SiMe3Cl adsorbed on Si(111), with one Cl on each top Si atom, coverage 0.87 per nm², intact / ωB97M-V//r2SCAN+rVV10 (remark: not checked against measurements) / adsorption energy, negative when adsorption is favourable: -0.35 eV